{"formula": "monoclinic HfO2", "case": "Lu_{Hf}-Nb_{Hf} pair, charge +1, spin 1/2, about C1 symmetry, nucleus: O with 1 Nb at 1.89 Å, 1 Hf at 2.21 Å and 1 Lu at 2.21 Å, 2.85 Å from the atom with the most spin", "xc": "HSE06 hybrid DFT", "p-orbital spin population in the atom's PAW sphere [electrons]": 0.021}
{"formula": "sapphire (Al2O3)", "case": "La_{Al}-O_{i} pair, charge +2, spin 1, about C1 symmetry, nucleus: O with 3 Al at 1.85 to 1.94 Å, 1 O at 2.10 Å and 1 La at 2.25 Å, 2.1 Å from the atom with the most spin", "xc": "HSE06 hybrid DFT", "p-orbital spin population in the atom's PAW sphere [electrons]": 0.295}
{"formula": "4H-CSi", "case": "Be_{Si}-O_{i} pair, 4H polytype, charge -1, spin 1/2, on the quasi-cubic site of Si, about Cs symmetry, nucleus: Be with 1 O at 1.78 Å and 3 C at 1.82 to 1.92 Å, part of the defect, 2.47 Å from the atom with the most spin", "xc": "HSE06 hybrid DFT", "p-orbital spin population in the atom's PAW sphere [electrons]": -0.001}
{"formula": "α-quartz GeO2", "sg": "P3121", "case": "Al on Ge's site next to N on O's site, charge +1, spin 1/2, about C1 symmetry, nucleus: N with 1 O at 1.33 Å, 1 Ge at 1.92 Å and 1 Al at 1.94 Å, part of the defect and with the most spin", "xc": "HSE06 hybrid DFT", "p-orbital spin population in the atom's PAW sphere [electrons]": 0.443}
{"formula": "β-Ga2O3", "sg": "C2/m", "case": "Cd on Ga's site, charge +1, spin 1, on the Ga site with 6 O at a mean 2.00 Å, about Cs symmetry, nucleus: O with 3 Ga at 1.88 to 2.04 Å and 1 Cd at 2.20 Å, 2.78 Å from the atom with the most spin, mean of 2 alike", "xc": "HSE06 hybrid DFT", "p-orbital spin population in the atom's PAW sphere [electrons]": 0.095}
{"formula": "cubic O3Y2", "sg": "Ia-3", "case": "N_{O}-Vac_{Y} pair, charge 0, spin 1, on the Y site with 6 O at a mean 2.28 Å, about C1 symmetry, nucleus: N with 1 O at 1.26 Å and 2 Y at 2.70 to 2.75 Å, part of the defect and with the most spin", "xc": "HSE06 hybrid DFT", "p-orbital spin population in the atom's PAW sphere [electrons]": 0.867}
{"formula": "low quartz (O2Si)", "case": "C_{Si}-Zr_{Si} pair, charge -1, spin 1/2, about C1 symmetry, nucleus: O with 2 Si at 1.60 Å, 2.72 Å from the atom with the most spin", "xc": "HSE06 hybrid DFT", "remark": "a lower, rearranged state exists", "p-orbital spin population in the atom's PAW sphere [electrons]": 0.008}
{"formula": "Si2N2O", "sg": "Cmc21", "case": "Co on Si's site, charge 0, spin 5/2, about C1 symmetry, nucleus: O with 1 Si at 1.60 Å and 1 Co at 1.78 Å, 1.78 Å from the atom with the most spin", "xc": "HSE06 hybrid DFT", "p-orbital spin population in the atom's PAW sphere [electrons]": 0.227}